Simulation summary

At the r²SCAN molecular dynamics level, the recoil ejection of H2O from the surface of OH-terminated a-InGaZnO$_4$, reconstructed, then dosed with HCl at 5.2 nm⁻² (single-trajectory MD, 1.122 eV outward-normal recoil of the intact H$_2$O, which has no covalent bonds to the surface and its O 1.08 Å below the highest atom, 1.16 nm² cell, 0 K) (remark: may be off, as the trajectory didn't conserve energy well; a learned potential made the glass) shows a normal translational energy of H$_2$O at t = 16.3 fs of 0.86 eV, a normal translational energy of H$_2$O at t = 34.3 fs of 0.59 eV, a normal translational energy of H$_2$O at t = 55.3 fs of 0.44 eV, a normal translational energy of H$_2$O at t = 79.3 fs of 0.36 eV, a normal translational energy of H$_2$O at t = 106.3 fs of 0.30 eV and a normal translational energy of H$_2$O at t = 134.8 fs of 0.27 eV.